[r²SCAN with HSE06 band edges] Ra₂In₂O₅ (No. 46), substitutional fluorine on the oxygen site (F_O), site 8c at 0.01 0.75 0.25, in the growth that favours it most: formation energy with Fermi level in mid gap = -0.42 eV
[r²SCAN] AgCuGeSe₃ (110) surface (No. 9), half a plane of Cu termination above Se: mean surface energy = 0.31 J/m², mean tensile surface stress averaged over directions = 0.0 N/m
[HSE06] Rb2KScF6 (I4/m), (001) surface, ending in half a plane of Rb over F, from the bulk band edges: electron affinity = -0.90 eV
[r²SCAN] BaMgGe (P4/nmm), (001) surface, ending in Ba over Ge: outer atoms move out from slab middle (Ba) = 0.01 Å
[HSE06] MgMo₀.₂₅Cr₀.₇₅O₄ (No. 12), random-alloy phase: calculated band gap = 3.85 eV
[r²SCAN] Heusler Co2TiAl (Fm-3m), Al and Ti on each other's sites, charge: 0: energy to exchange two nearby atoms = 1.39 eV
[r²SCAN] Mo₀.₅W₀.₅O₃ (No. 14), random-alloy phase: mixing energy = 3.8 meV/atom, interaction parameter = 0.062 eV per shared site, density = 5.83 g/cm³, volume above Vegard's law = -0.3 %
[r²SCAN] Sc4Ru3Al (R-3m), (01-12) surface, ending in half a plane of RuAl over 2 Sc: mean surface energy = 1.98 J/m², mean tensile surface stress averaged over directions = 2.6 N/m
[r²SCAN+rVV10] Ge2AsTe4 (C2/m), (001) surface, ending in Ge over Te: work function = 4.76 eV
[HSE06] barium monoselenide (BaSe) (No. 221), (211)-oriented surface, BaSe termination above BaSe, from the bulk band edges: electron affinity = 2.37 eV; vs observed: BaSe (cubic, Fm-3m): electron affinity = 0.95 eV (298 K)
[HSE06] Ca3(BO3)2 (R-3c), Ge on B's site: transition level above valence band (+1/0) = 2.56 eV, transition level below conduction band (+1/0) = 4.20 eV, transition level above valence band (0/-1) = 3.21 eV, transition level below conduction band (0/-1) = 3.54 eV
[r²SCAN+rVV10 with HSE06 band edges] rock-salt strontium monosulfide (No. 225), substitutional lanthanum on the strontium site (La_Sr), in the growth that favours it most (remark: further charges may be stable): formation energy with Fermi level in mid gap = -0.99 eV
[r²SCAN] GdRu2SiC (Cmcm), dilute Hf solute (remark: it replaces Gd): heat of solution at saturation = 1.09 eV, change of volume = -5.7 Å³ per solute atom
[r²SCAN] monoclinic zirconium(IV) oxide (No. 14), oxygen–niobium complex (Oᵢ–Nb_Zr): metastable transition level above valence band (0/-1) = 1.09 eV
[HSE06] hexagonal germanium(IV) oxide, vacancy–silicon complex (V_Ge–Si_Ge) (remark: Si_Ge–v_Ge(0) has rearranged away from the named sites; the host may rearrange around Si_Ge–v_Ge(0); Si_Ge–v_Ge can rearrange into a lower defect; v_Ge can rearrange into a lower defect): binding energy (positive if they attract) (Si_Ge(0) + v_Ge(0) → Si_Ge–v_Ge(0)) = 0.32 eV
[r²SCAN] orthorhombic Ag2SO4 (Fddd), (010) surface, ending in 2 O over Ag: calculated gap at face = 1.69 eV